TiPd2Zn (Pmmn) / DFT-r2SCAN / L* (CIELAB colour) 78 / colour parameter a* 1 / CIE b* 6 / C*_ab 6
Zn17Ga2 (R-3m) / DFT-r2SCAN / L* (CIELAB colour) 93 / colour parameter a* -1 / CIE b* -1 / C*_ab 1
orthorhombic Ca3Pd2Sb3 (Cmcm, #63) / DFT-r2SCAN / L* (CIELAB colour) 72 / colour parameter a* -1 / CIE b* 1 / C*_ab 1
tetragonal Sc5Mg2Rh2Ag (P4/mbm, #127) / DFT-r2SCAN / L* (CIELAB colour) 77 / colour parameter a* 3 / CIE b* 5 / C*_ab 5